| Formula | System | Method | Remark | Result |
|---|---|---|---|---|
| Si-I | Bi at a substitutional site next to the N interstitial, net spin 1 μB at charge +1 and 0 μB at charge 0 | DFT-HSE06 | such barriers missed their lab check, and real ones can be far lower | Marcus barrier for hole capture in charge state 0 0.00 eV |
| cubic GaAs | O-on-As substitution next to an As vacancy, net spin 1 μB at charge -1 and 0 μB at charge -2, in a metastable form at charge -1 | HISS | one charge is never the lowest (negative U); the same atoms are lower as another defect; one vibration describes it poorly; the carrier moves to other atoms on the way, and a lower barrier may exist; such barriers missed their lab check, and real ones can be far lower | Marcus barrier for hole capture in charge state -2 0.21 eV |